Simulation summary

crystal & space group & theory & result \\
\hline
ZnCo(110) slab & No. 123 & r2SCAN & surface energy 1.7 J/m² \\
GaYH & No. 63 & vdW-DF-cx & density 5.74 g/cm³; energy above competing phases 13 meV/atom; states at Fermi level 0.35 per eV per atom \\